Simulation summary

formula; space group; functional; remark; enthalpy of formation [eV per atom]; measured
CaHfN2 (calcium hafnium nitride); I4_1/amd, #141; DFT (r2SCAN); -; -1.70; -
Ti7Ge (titanium germanide); Pm-3, #200; DFT (r2SCAN); -; -0.16; -
ZnAl2Te4 (zinc aluminum telluride); P-42m, #111; DFT-LDA; -; -0.41; -
V2TiO5 (vanadium titanium oxide); Cmcm, #63; DFT (r2SCAN); -; -2.89; -
CsRbTlInTe2; Pm, #6; r2SCAN+SOC; -; -0.75; -
MnSiO3; R-3, #148; BLYP; doubtful: it includes the strain energy of another functional's geometry; -2.17; MnSiO3 (rhodonite, P-1): formation enthalpy -1265 kJ/mol (298 K)
Ta2NbGe2 (tantalum niobium germanide); P4/mbm, #127; hybrid DFT (HSE06); -; -0.44; -
CaSbO2Cl; P2_1/m, #11; SevenNet-0 (machine-learned potential); -; -2.14; -
MgCd3Se4; P-43m; DFT (r2SCAN); -; -0.94; -
Pt2Mo-type MoNi2; Immm; vdW-DF-cx; -; -0.12; -
Mg4SO3; Amm2, #38; r2SCAN+D3(BJ); -; -2.45; -
intermetallic TaCoRh2; P4/mmm, #123; BEEF-vdW; -; -0.44; -
SnPbSSe; Cm; r2SCAN+rVV10+SOC; -; -0.52; -
Al2BiAsTe4; P2/m; BEEF-vdW; -; -0.01; -
Pb4HgSTe4; R-3m; DFT (PBEsol); -; -0.32; -
SrAu4ZnIn; I-4m2; DFT-LDA; -; -0.46; -
KGeSb; P3m1, #156; DFT-LDA; -; -0.28; -
SrGaTaO5 (strontium gallium tantalum oxide); C2/c, #15; DFT (PBEsol); -; -2.75; -
ordered In0.5Al1.5NAs; P3m1, #156; revTPSS; doubtful: it includes the strain energy of another functional's geometry; -0.27; -
intermetallic Ni3CuAl2; P4/mmm, #123; MACE-MPA-0 (machine-learned potential); -; -0.46; -
YCuC2; Amm2; SCAN+rVV10; doubtful: it includes the strain energy of another functional's geometry; -0.15; -
HfZr2Se3Te3; P31m; DFT-LDA; -; -1.10; -
Ca2Zn3O5; R-3m; DFT (PBEsol); -; -2.01; -
W2P3 (tungsten phosphide); P-6m2, #187; PET-MAD-S 1.6 (machine-learned potential); -; -0.40; -